Simulation summary

| compound | symmetry | functional | result |
|---|---|---|---|
| OsCs2ONI5 | I4mm | r²SCAN+rVV10 | calculated density 5.11 g/cm3; energy of cohesion 3.36 eV/atom |
| garnet-type Lu2Ca3Ge3O12 | - | r²SCAN | calculated density 5.68 g/cm3; energy above the convex hull of competing phases -37 meV/atom; energy of cohesion 5.95 eV/atom |
| Li6SrSi (lithium strontium silicide) | R-3m | r²SCAN | calculated density 1.46 g/cm3; energy of cohesion 2.10 eV/atom; density of states at the Fermi level 0.268 per eV per atom |
| Rb3LuGe3O9 | Pnma | r²SCAN | calculated density 4.57 g/cm3; energy of cohesion 4.94 eV/atom |